Calculated properties

r²SCAN predicts that F6PtTl (#148) has a K_0 of 19 GPa.
r2SCAN shifted to the HSE06 gap + spin-orbit coupling predicts that Cs6F8Pb (#148) has a static refractive index n(0) of 1.59, an optical dielectric constant of 2.53, a refractive index n (λ = 589 nm) of 1.61, an optical birefringence (λ → ∞) of 0.003, a Δn at 589 nm of 0.003 and an Abbe's number of 47.
r²SCAN predicts that BaNaO6TbW (#216) has a cell volume per atom of 14.4 A^3/atom.
r2SCAN+U predicts that TlCu4F7 (Immm) has a cell volume per atom of 13.3 A^3/atom.